Calculated properties

According to r²SCAN, Sn_i in amorphous LaAlO<sub>3</sub> (charge +2, mean over cells) (remark: a learned potential made the glass) has a Bader net charge q<sub>B</sub> of Sn at the top of the migration barrier of 1.35 e, a net spin moment at the migration saddle point of 0.0 Bohr magnetons, a d<sub>NN</sub>(Sn) at the migration transition state of 2.04 angstrom and a strain energy of the glass at the transition state of migration of 5.32 eV.

According to DD-RSH-CAM, an Ag dopant on a Hf site (AgHf) in tetragonal hafnium dioxide (remark: less sure for a partly filled d or f shell) has a (+1/−2) transition level above the valence band of 2.29 eV, a (+1/−2) transition level below the conduction band of 5.06 eV, a (−2/−3) triple acceptor level above the valence band of 2.76 eV, a (−2/−3) triple acceptor level below the conduction band of 4.58 eV, a (−3/−4) transition level above the valence band of 6.58 eV and a (−3/−4) transition level below the conduction band of 0.77 eV.

According to PBEsol, the band of the in-plane vibration of H bonded to three Mo (mixed with the up-and-down vibration of H bonded to three Mo; 2 modes per cell) at the reacting site after the step SiH4 → SiH3* + H* on bare (110)-oriented Mo (1.1 nm² cell) (remark: not checked against measurements; the product may have lower forms) has an integrated IR absorption intensity per cell, polarised along the surface normal of 0.1 km/mol.

At the LAK on r²SCAN geometries level, a Zn atom (bonded to 3 O; to 4 O without the defect; 2.66 Å from the defect) at an O vacancy (charge +2; the missing O was bonded to 4 Zn; nearest metals Zn at 2.3 Å, Zn at 2.5 Å, Zn at 2.7 Å, Zn at 2.7 Å and Ga at 3.3 Å) in non-crystalline Ga-Zn oxide of metal composition Ga:Zn = 1:1 (remark: such values missed their lab check; a learned potential made the glass) shows a C_Q(⁶⁷Zn) of 44.3 MHz.

According to DD-r²SCAN + one-dimensional multiphonon theory with HSE06 coupling, Bi on Si's site next to C on Si's site in diamond cubic Si [Fd-3m] (net spin 1 μB at charge 0 and 0 μB at charge -1) (remark: from an extrapolated curve; such values missed their lab check badly, and real capture can be far faster) has a direct multiphonon-emission cross section for conduction-band electron capture at room temperature, q = 0 of 4.7e-14 cm².

According to r²SCAN on HSE06 geometries, Be on B's site next to Si on B's site in h-BN [P63/mmc] (at the measured lattice, charge -1, spin 1/2, about C1 symmetry, nucleus: B with 3 N at 1.40 to 1.47 Å, 2.54 Å from the atom with the most spin) (remark: this charge is never the stable one) has an e²qQ/h for ¹¹B of 3.79 MHz and a Voronoi spin population of the atom of 0.011 electrons.

According to r²SCAN, InGaZnO<sub>4</sub> (R3m) doped with thallium to 7.7×10²⁰ atoms/cm³ (6.25% of the zinc sites) (crystal with Ga and Zn in separate layers, periodic array of neutral dopants, at the undoped r2SCAN lattice, no spin-orbit coupling) (remark: the same calculation in HSE06 missed its lab check) has a computed bandgap shift upon doping, measured between the host-like band edges of -0.130 eV.

At the PBEsol on HSE06 geometries level, a Cr dopant on a Mg site (CrMg) in MgO (magnesia) [Fm-3m] (charge +2, spin 1, about C2h symmetry) shows a N↑ − N↓ summed over all Cr atoms of 1.90 electrons, a N↑ − N↓ summed over all Mg atoms of 0.02 electrons and a N↑ − N↓ summed over all O atoms of 0.08 electrons.

According to PBEsol, the band of the bend of CH bonded to two C and Ru (mixed with the wag of CH2 bonded to two C; the 3rd highest in wavenumber of 7 such; one mode per cell) at the reacting site after the step Ru(chd)(CO)3 → Ru(chd)(CO)2* + CO (chd = 1,3-cyclohexadiene) on hydroxyl-terminated α-Al<sub>2</sub>O<sub>3</sub>(0001) (15.3 μ-OH/nm²) (1.4 nm² cell) (remark: such values missed their lab check in r2SCAN+rVV10; the product may have lower forms) has a harmonic vibrational frequency of 1131 cm^-1.

According to r²SCAN, an H atom (of a hydroxyl; nearest O at 0.965 and 2.83 Å; its O has Zn at 2.14 Å (which has 4 O), In at 2.22 Å (6 O), Zn at 2.23 Å (5 O)) at interstitial H (charge -1; as a hydroxyl; nearest metals Ga at 2.6 Å, In at 2.7 Å, In at 2.7 Å, Zn at 2.8 Å and Zn at 2.8 Å) in amorphous 3:1:2 indium-gallium-zinc oxide (remark: such values missed their lab check, which had only other elements; a learned potential made the glass; metals trap two of the electrons, and in HSE06 such forms are almost never as stable as charge +1; includes a lasting rearrangement of the glass) has a ²H C_Q of 0.300 MHz and a quadrupolar asymmetry parameter η<sub>Q</sub> of 0.02.

At the PBE0-D3(BJ) on r²SCAN+rVV10 geometries level, the reaction Nb-O + NH3 → Nb-NH2 + H-O of one molecule with one Nb-O bond in Nb<sub>2</sub>O<sub>5</sub> (amorphous) (at one 1.86 Å bond picked for a low product, with the attacked Nb bonded to 5 O, and the leaving O to 2 Nb at an angle of 110° to the bond) (remark: the same calculation in r2SCAN+rVV10 missed its lab check on reaction energies; a learned potential made the glass; other bonds change too; the search is unsure in glasses with a metal; the attacked bond doesn't fully break; counted from a lower form of the glass) shows an energy of reaction from the separated gas molecule and glass, negative when energetically favored of -1.07 eV.

According to PBEsol on HSE06 geometries, a complex of an Al dopant on a Zr site and a W dopant on a Hf site (AlZr–WHf) in ordered Hf<sub>0.5</sub>Zr<sub>0.5</sub>O<sub>2</sub> [Pc] (polar orthorhombic phase, Hf and Zr in alternate (001) planes, charge -2, spin 3/2, about C1 symmetry, nucleus: Zr with 7 O at 2.02 to 2.41 Å, 3.06 Å from the atom with the most spin) (remark: hardly checked against measurements for such a metal; the isotropic part lacks core polarization) has a ⁹¹Zr anisotropic hyperfine coupling constant b (A∥ = a + 2b) of -1.32 MHz.

According to DD-RSH-CAM, an Ir dopant on an Al site (IrAl) in B3 aluminium antimonide has an emission linewidth at room temperature for hole capture by the -1 charge state of 0.23 eV.

At the r²SCAN+rVV10 level, a Si atom (in C4H13N2OSi; bonded to O and 2 N, and to O of the surface) of the adsorbed product of the step O-SiH(NMe2)2* + H2O2 → O-Si(NMe2)2(OH)* + H2O (earlier: SiH(NMe2)3 binds at O-H and loses NMe2 as HNMe2) on (101)-oriented α-cristobalite SiO<sub>2</sub> with a single-silanol surface concentration of 4.9 × 10¹⁴ cm⁻² (coverage 0.61 per nm²) (remark: the product may have lower forms) shows a Si–O bond length of 1.65 angstrom, a min. Si-N bond distance of 1.69 angstrom, a d<sub>max</sub>(Si–N) of 1.72 angstrom, a Si–O(surf) bond length of 1.61 angstrom and a height above the topmost non-hydrogen atom of the adsorbate-free surface of 1.5 angstrom.

At the optB86b-vdW on r²SCAN geometries level, an Os dopant on a Ti site (OsTi) in TiRu [Pm-3m] (rich limits set by the pure elements or spontaneous vacancies, ignoring other compounds) (remark: not checked against measurements; may not be converged with the cell's size) shows a defect formation energy of dissolved Os, Ru-rich chemical potentials, bulk Os reference of 1.34 eV and a defect formation energy of dissolved Os, Ti-rich chemical potentials, bulk Os reference of 2.87 eV.

At the r²SCAN level, O trapped at a vacancy of Mo in MoSi2 [I4/mmm] (O next to 3 Si) shows a minimum O-Si distance of 1.69 angstrom and an off-center displacement of O from the vacancy at the nearest ideal Mo site of 1.28 angstrom.

At the harmonic transition-state theory on RPBE//rev-vdW-DF2 level, the reaction Co(tmeda)Cl2* + Al* → Co(tmeda)Cl* + AlCl* on Co(0001) (tmeda: tetramethylethylenediamine) (remark: a bond is so stretched that an adsorbate may be little more than its pieces; only an estimate, as no saddle converged) shows a log10 of the site-normalized forward rate constant in s⁻¹ at unit coverages, 200 °C of 12.8, a log10 of the site-normalized forward rate constant in s⁻¹ at unit coverages, 300 °C of 12.9 and a log10 of the site-normalized forward rate constant in s⁻¹ at unit coverages, 400 °C of 12.9.

At the TASK on r²SCAN geometries level, β-Ga<sub>2</sub>O<sub>3</sub>:Bi (C2/m) with [Bi] = 1.6×10²¹ cm⁻³ (4.17% of the Ga sites) (periodic array of neutral dopants, site beside 6 O, at the undoped r2SCAN lattice, site symmetry m, no spin-orbit coupling) (remark: not checked against measurements) shows a relative conduction band velocity at E<sub>F</sub> assuming one electron per dopant (doped over undoped, with the dopant-array band-folding correction) of 0.96, a spectral weight of the unfolded conduction band at the level corresponding to one electron per dopant of 87 %, a Bi character of the conduction band at the Fermi level corresponding to one electron per dopant of 2.0 % and a host CB weight on the substitution site before doping (at E<sub>F</sub> for one electron per dopant) of 2.1 %.

At the r²SCAN level, 4H-SiC (P63mc) doped with selenium to 1.3×10²¹ cm⁻³ (2.78% of the carbon sites) (periodic array of neutral dopants, site beside 4 Si (hexagonal), at the undoped r2SCAN lattice, lowest competing form, moved to the site beside 4 Si (quasi-cubic), site symmetry m) (remark: not checked against measurements) shows an energy relative to the preferred form with site symmetry m of 0.22 eV, a ⟨d<sub>NN</sub>⟩ around Se of 2.287 angstrom, a shortest Se nearest-neighbor distance of 2.233 angstrom, a maximum nearest-neighbour distance of Se of 2.441 angstrom and a Se offset from the regular lattice position of 0.12 angstrom.

At the ωB97M-V with measured sublimation enthalpies level, the reaction Rh(MeCp)(chd)(g) + 15/2 H2(g) → Rh(s) + C6H6(g) + 6 CH4(g) (chd: 1,3-cyclohexadiene) (remark: this method missed its lab check) shows a ΔH<sub>r</sub> at 298 K of -6.63 eV.

According to HSE06, a complex of a Sc dopant on a Si site and a Si monovacancy (ScSi–VSi) in 4H-carborundum [P6<sub>3</sub>mc] (on the hexagonal site of Si and the quasi-cubic site of Si, net spin 3 μB at charge -2 and 2 μB at charge -3) (remark: the same atoms are lower as another defect; the spin is unsure; the pair isn't bound at some charges) has a (−2/−3) triple acceptor level above the valence band of 2.60 eV and a (−2/−3) triple acceptor level below the conduction band of 0.54 eV.

According to r²SCAN+rVV10, the reaction Zr* + 4 F* + 4 Si(CH3)3(OCH3)(g) → Zr vacancy + Zr(OCH3)4(g) + 4 SiF(CH3)3(g) at a top Zr atom (originally bonded to 6 F) on amorphous ZrF4 (1.39 nm² cell) (remark: this method missed its lab check on which materials etch; one site of one small amorphous model) has a total reaction energy per atom removed of 2.72 eV.

According to harmonic transition-state theory on rev-vdW-DF2, the reaction SiClI2* → SiI2* + Cl* on Si-terminated C49-TiSi2(021) (axes a < c < b) (remark: this method missed its lab check on barriers; the surface itself rearranges; an adsorbate has partly split) has a log10 k<sub>fwd</sub> (s⁻¹) at 200 °C of 7.4, a log10 k<sub>fwd</sub> (s⁻¹) at 300 °C of 8.4 and a log10 k<sub>fwd</sub> (s⁻¹) at 400 °C of 9.1.

At the r²SCAN level, LiF (lithium fluoride) [Fm-3m] (in shear on (111) along [11-2], other stresses relaxed) (remark: past the first instability in r2SCAN) shows a bond distance r_Li–F (bond with the largest elongation, shear strain 42%) of 2.350 angstrom, a bond distance r_Li–F (bond with the largest elongation, shear strain 45.5%) of 2.389 angstrom and a bond distance r_Li–F (bond with the largest elongation, shear strain 49%) of 2.430 angstrom.

At the LAK on r²SCAN geometries level, a Ga atom (bonded to 4 O; to 5 O without the defect; 2.22 Å from the defect) at an O vacancy (charge +2; the missing O was bonded to 2 In and 2 Ga; nearest metals Ga at 1.7 Å, Ga at 2.2 Å, In at 2.5 Å, In at 2.9 Å and Ga at 3.1 Å) in non-crystalline In-Ga oxide of metal composition In:Ga = 1:5 (remark: such values missed their lab check; a learned potential made the glass; includes a lasting rearrangement of the glass) shows a ⁷¹Ga QCC (C_Q) of 16.5 MHz.

At the r²SCAN on r²SCAN+rVV10 geometries level, a C atom (bonded to 2 O, and to N of the surface) of intact adsorbed CO2 on clean (10-10) surface of GaN (coverage 1.01 per nm²) (remark: less sure, as electrons probably drifted into a level that the hole pulls down) shows a Bader charge on C in the core-hole state, including the charge of the hole of 0.69 e and an increase in the adsorbate's Bader electron population with the core hole (an overestimate of the charge transfer) of 0.98.

At the RPBE on r²SCAN geometries level, Si on B's site in ZrB2 [P6/mmm] (remark: not checked against measurements; may not be converged with the cell's size) shows a dissolution energy of Si with elemental bulk Si and B as reference states of 2.14 eV.

At the PBEsol level, the band of the C-C stretch of CH3 bonded to C (mixed with the rock of CH3 bonded to C; skeletal bend at C bonded to three C and N; the highest in wavenumber of 3 such; 4 modes per cell) at the reacting site after the step N-H* + Mo(NtBu)2(NMe2)2 → N-Mo(NtBu)2(NMe2)* + HNMe2 on β-Si<sub>3</sub>N<sub>4</sub>(0001) covered with NH<sub>2</sub> (6.0 nm⁻²) and NH (6.0 nm⁻²) (1.5 nm² cell) (remark: the product may have lower forms) shows a mean length of the bonds involved in the stretch of 1.532 angstrom.

According to r²SCAN+rVV10, (111)-oriented polar orthorhombic Hf<sub>0.5</sub>Zr<sub>0.5</sub>O<sub>2</sub> (space group Pca2_1) between short-circuited (0001)-oriented ruthenium electrodes (6 cation planes thick, ordered alloy, hcp Ru strained to fit the film, abrupt single-domain model, polarization counted from cubic fluorite, with Zr in place of all the outermost cations at its top interface, polarized toward the top interface, at the interface that the polarization points toward) (remark: not checked against measurements) has an areal density of O(film)–Ru(electrode) contacts of 6.6 per nm², a shortest O(film)–Ru(electrode) distance of 2.03 angstrom, an average length of interfacial contacts between O atoms of the film and Ru atoms of the electrode of 2.09 angstrom, an areal density of Zr(film)–Ru(electrode) contacts of 30.9 per nm², a shortest Zr(film)–Ru(electrode) distance of 2.97 angstrom and an average length of interfacial contacts between Zr atoms of the film and Ru atoms of the electrode of 3.36 angstrom.

According to HSE06, V_Si near the Si<sub>4</sub>O<sub>5</sub>N<sub>2</sub>/Si(001) interface (3.3 Å into the Si from interface 2, at a site bonded to 4 Si) (remark: one site in one model; the carrier is trapped on other atoms nearby; its rebonding leaves an atom further out short of a bond; a broken-symmetry spin state) has a maximum on-site spin moment from Hirshfeld partitioning, on Si, charge state 0 of -0.51 Bohr magnetons.

According to CCSD(T)//ωB97X-D3(BJ), the gas-phase dissociative ionization e⁻ + HfCl2(OiPr) → HfCl2 + OiPr⁺ (rearranged) + 2 e⁻ (remark: not checked against measurements; spin-contaminated) has a 0 K thermochemical limit for the reaction of 11.05 eV.

At the r²SCAN with a full core hole level, a hydroxyl's O at interstitial H (charge +1) in amorphous InGaZnO4 (remark: such values missed their lab check; a learned potential made the glass; some sites aren't minima in HSE06; some sites include a lasting rearrangement of the glass) shows a 12-site average of the K-edge NEXAFS centroid shift for O bonded to 1 In and 2 Zn, with respect to the same atom in the defect-free cell of 0.90 eV.